Calculated properties

compound & system & functional & remark & result \\
\hline
a free-standing (211) film of 5 cation layers cut from antipolar orthorhombic (Pbca) ZrO2 & indexed on a 10.1 × 5.3 × 5.1 Å cell, at +3% biaxial strain, bare & LDA on r²SCAN+rVV10 geometries & not checked against measurements & specific surface energy (mean of both faces, relative to the equally strained crystal) 1.4 J/m^2; E$_{rel}$ (ref. bulk m-phase, P21/c, at zero strain) 551.3 meV per cation; ΔE$_{bulk}$ of the parent crystal at the same strain vs. the strain-free m-phase (P21/c) 134.3 meV per cation; magnitude of the vacuum-level step across the film 0.00 eV \\
a free-standing (111) film of 5 cation layers cut from monoclinic (P21/c) HfO2 & with 1 × (O replaced by 2 F) on each face per 49 Å² cell & r²SCAN+rVV10 & not checked against measurements & specific surface energy (mean of both faces, relative to the crystal and free HF and H2O at 0 K) 0.9 J/m^2; excess energy over the bulk monoclinic (P21/c) polymorph and free HF and H$_2$O molecules at 0 K 271.8 meV per cation; E(products) − E(reactants) per O replaced by 2 F when the clean slab reacts with HF and liberates H$_2$O -2.529 eV; magnitude of the vacuum-level step across the film 0.00 eV; ΔIP vs. bare film (bulk VBM reference, mean of both surfaces) 0.68 eV \\
unsupported (110) nanosheet comprising 8 cationic layers of orthorhombic Pca21-Hf$_{0.5}$Zr$_{0.5}$O$_2$ & c-axis polarization, plane-by-plane Hf/Zr alternation, top and bottom each with 2 × (2 F in place of one O) per 37 Å² cell & LDA on r²SCAN+rVV10 geometries & not checked against measurements & specific surface energy (mean of both faces, relative to the crystal and free HF and H2O at 0 K) -0.4 J/m^2; excess energy over the bulk monoclinic (P21/c) polymorph and free HF and H$_2$O molecules at 0 K -74.1 meV per cation; energy of the uncleaved crystal above the bulk monoclinic phase (space group P21/c) 43.9 meV per cation; E(products) − E(reactants) per O replaced by 2 F when the clean slab reacts with HF and liberates H$_2$O -2.522 eV; magnitude of the vacuum-level step across the film 0.01 eV \\